We ran OFR2 on AgAu4PdSn2 in Pm (Pm order with 67% unlike pairs) and found that its average DOS within approximately ±0.4 eV of the Fermi level is 0.338 states/eV per atom.
We ran r²SCAN+SOC on Ru3GaGe2 in P6/mmm (P6/mmm order with 30% unlike pairs) and found that its average DOS within approximately ±0.4 eV of the Fermi level is 1.113 states/eV per atom.